Computed values

At the RS-DDH level, Mg2Ga2O5 (space group P63/mmc) shows a calculated energy band gap of 4.98 eV. According to revPBE0, alpha-zinc phosphide (space group P4$_{2}$/nmc) (under biaxial strain of -3% in the (001) plane, other dimensions fixed) has a calculated energy band gap of 1.77 eV. When unstrained Zn3P2 (P42/nmc) is measured, the band gap is 1.5 eV (300 K, direct).